DFT results

TlIn3Cu2Cl4Br4 (Amm2) | DFT-PBEsol | DOS near EF (about ±0.4 eV): 0.455 states/eV per atom